Li2PbGeS4 (I-42m)
functional: DFT-r2SCAN
bulk modulus: 41 GPa